Formula  Case  Method  Remark  Result
melt-quenched amorphous InGaZnO4 (quench rate 3 K/ps)  Ga atom (with a share of the trapped electrons; neighbours O at 1.89, 1.91 and 1.95 Å; nearest metal Ga at 2.57 Å; 1.49 Å from the defect) at an O vacancy (charge 0; the missing O was bonded to 1 In and 2 Ga; nearest metals Ga at 1.5 Å, Ga at 1.7 Å, In at 2.4 Å, In at 3.2 Å and Ga at 3.6 Å)  HSE06 ΔSCF on r2SCAN geometries  not checked against measurements; a learned potential made the glass  Ga 2p core-level binding energy shift relative to the Ga average in the defect-free film 0.09 eV
(101) face of α-cristobalite (SiO2) bearing 4.9 single silanol groups per square nanometer  HfCl4 adsorbed, supercell area of 1.63 nm²  transition-state theory on HSE06-D3(BJ)//r2SCAN+rVV10  not checked against measurements  Arrhenius E_a for molecular desorption at 250 °C 1.13 eV; base-10 logarithm of the rate constant for desorption of the intact molecule in s⁻¹ at 150 °C 4.4; base-10 logarithm of the rate constant for desorption of the intact molecule in s⁻¹ at 250 °C 7.0; base-10 logarithm of the rate constant for desorption of the intact molecule in s⁻¹ at 350 °C 8.7; base-10 logarithm of the rate constant for desorption of the intact molecule in s⁻¹ at 450 °C 10.0
reaction AlH3(N(CH3)3)* → AlH3* + N(CH3)3* on Al-terminated θ-CuAl2(001) precovered with 2.2 acac per nm²  1.83 nm² cell, acac: acetylacetonate  optB88-vdW//rev-vdW-DF2  the same calculation in rev-vdW-DF2 missed its lab check on clean surfaces' barriers; the surface itself rearranges; the layer rearranges into a higher form than its reference, and a lower one may exist; the layer has a lower arrangement that the search missed; only an estimate, as no saddle converged  transition-state energy relative to the adsorbed reactant 1.07 eV
chlorine on Si sites in the tetragonal WSi2(110) / N-terminated TiN(111) coincidence interface  1 solute per 0.71 nm², 4:9 surface unit cell match, twist angle 0.2°, TiN strain 1.2% and 0.4%  r2SCAN meta-GGA  this method missed its lab check; an idealized interface, with no sites tried inside the TiN  Rice-Wang change in work of separation per solute atom, solute on the TiN fracture surface (negative if embrittling) -1.12 eV; change in work of separation per unit area, solute on the TiN fracture surface -0.25 J/m²
Ru(acac)3 adsorbed on Ru(0001) precovered with 13.2 Al per nm²  1.59 nm² cell, acac: acetylacetonate  rev-vdW-DF2  this method missed its lab check on clean surfaces; the search may have missed a lower arrangement of the layer; it binds differently on the clean surface  E_ads − E_ads(clean surface), positive if weaker 2.53 eV
otherwise H-covered Si(111)  reaction Ga(CH3)3(g) → Ga(CH3)2* + CH3* (dissociative adsorption) at two neighbouring top atoms (bare Si and bare Si), 1.15 nm² cell  r2SCAN+rVV10  -  zero-point energy correction to the adsorption energy before reaction 0.03 eV; zero-point energy correction to the reaction energy from the separated reactants to the product 0.08 eV
clean platinum (111) surface  MoCl5 adsorbed on a full inhibitor layer of bis(dimethylamino)dimethylsilane (bound by SiMe2(NMe2)2 → SiC6H17N2* + ½ H2; 1.2 per nm²), supercell area of 1.67 nm²  rev-vdW-DF2//r2SCAN+rVV10  not checked against measurements; its electronic state is in doubt  ΔE_ads for the molecularly adsorbed state (negative = stable) -3.04 eV
reaction MoI4(g) + SiH4(g) → Mo(s) + SiI4(g) + 2 H2(g)  -  ωB97M-V with measured sublimation enthalpies  this method missed its lab check  ΔH(298 K) of reaction -2.85 eV
a free-standing (111) film of 5 cation layers cut from polar orthorhombic (Pca21) HfO2  polar axis c, with 6 H2O taken up on each face per 45 Å² cell  r2SCAN on r2SCAN+rVV10 geometries  the same calculation in r2SCAN+rVV10 missed its lab check; includes the effect of the field from its faces' net charge  adsorption energy per H2O relative to the bare film (negative if favorable) -0.998 eV
gaseous HCNH⁻  singlet, anion of: iminomethyl radical  ωB97X-D3(BJ)  -  Hirshfeld group charge of CH -0.57 e; Hirshfeld group charge of NH -0.43 e
H-covered GaN(0001)  reaction In(CH3)3(g) + H* → In(CH3)2* + CH4(g) (exchange with a surface group; the molecule's C atom bonds to the surface group's H atom, and the rest of the molecule stays on the surface) at a surface Ga atom, H on three top atoms in four, 1.05 nm² cell  transition-state theory on rev-vdW-DF2//r2SCAN+rVV10  not checked against measurements; other bonds change too  log10 of the reaction rate per free site in s⁻¹ from the gas at 1 Torr and 700 °C -4.3; log10 of the reaction rate per free site in s⁻¹ from the gas at 1 Torr and 900 °C -3.5; log10 of the reaction rate per free site in s⁻¹ from the gas at 1 Torr and 1100 °C -2.9
In2O3 in the amorphous phase  In atom (bonded to 5 O; 3.38 Å from the defect) at interstitial H (charge +1; as a hydroxyl; nearest metals In at 2.6 Å, In at 2.7 Å, In at 2.8 Å, In at 2.9 Å and In at 3.1 Å)  r2SCAN meta-GGA  such values missed their lab check, which had only other elements; a learned potential made the glass  quadrupole coupling constant C_Q of ¹¹⁵In 130 MHz; η_Q 0.60